First-principles data

Calculations on the (10-14) surface of CaLa4O2N3 (R-3m) with r2SCAN+rVV10 yield a workfunction of 2.5 eV. Calculations on the (11-22) surface plane of Ti2HfAgS6 (P-31m, #162) with r²SCAN yield a workfunction of 5.5 eV. With r²SCAN, we obtain for the (100) surface plane of NiTb4Li (P4/mcc, #124) (another cut) a workfunction of 3.0 eV. Calculations on the (10-1) surface plane of η2-AlCu with RPBE yield a workfunction of 4.3 eV. With r2SCAN+rVV10, we obtain for the (111) surface plane of LaPbS (Pmmn, #59) a workfunction of 3.2 eV. Calculations on the (311) surface of Hf2TaOs (Fm-3m) with r²SCAN yield a workfunction of 3.4 eV. Calculations on the (110) surface plane of Pd6Ca2B (Fm-3m, #225) with PBEsol yield a workfunction of 4.0 eV. Calculations on the (100) surface plane of Zn2Co2B (C2/m, #12) with LDA yield a workfunction of 4.5 eV. With r²SCAN, we obtain for the (001) surface plane of Zr5U4C9 (I4/mmm, #139) a workfunction of 2.6 eV. Calculations on the (30-31) surface plane of GaCu3 (P6_3/mmc, #194) with r2SCAN+rVV10 yield a workfunction of 4.8 eV. Calculations on the (0001) surface plane of Hg6Zr13N8 (P-3m1, #164) with r²SCAN yield a workfunction of 4.5 eV. With r2SCAN+rVV10, we obtain for the (001) surface plane of IrLa3C4 (C2/m, #12) a workfunction of 2.4 eV. With r2SCAN+rVV10, we obtain for the (001) surface plane of Sc10Cu4Tl5S20 (P2/m, #10) a workfunction of 5.0 eV. With r²SCAN, we obtain for the (112) surface plane of AlNi4Ti2Ge (P4/mmm, #123) (no spin) a workfunction of 4.3 eV. With PBEsol, we obtain for the (111) surface plane of Ga2RhCo (Fm-3m, #225) a workfunction of 4.6 eV. With r²SCAN, we obtain for the (20-21) surface plane of CaCu5-type Ni5Th a workfunction of 3.9 eV. Calculations on the (110) surface of Mg3Rh2Pd2Pb (P4/mmm) with r²SCAN yield a workfunction of 4.2 eV. With r²SCAN, we obtain for the (101) surface of MgNi2Ge (Pnma) (no spin) a workfunction of 3.8 eV. With r²SCAN, we obtain for the (11-20) surface plane of InLa3N2 (P6_3/mmc, #194) a workfunction of 2.5 eV. Calculations on the (201) surface plane of TcMo3V4 (Pmmm, #47) with r²SCAN yield a workfunction of 4.1 eV. With r2SCAN+rVV10, we obtain for the (111) surface of BaTaO3 (Pm-3m) a workfunction of 2.6 eV. Calculations on the (11-24) surface plane of Cu4LaCa (P6/mmm, #191) with r²SCAN yield a workfunction of 3.0 eV. With r2SCAN+rVV10, we obtain for the (221) surface plane of OsRuTa2 (Fm-3m, #225) a workfunction of 4.2 eV. With r²SCAN, we obtain for the (11-20) surface plane of Sn4Hf5 (P6_3/mcm, #193) a workfunction of 4.0 eV.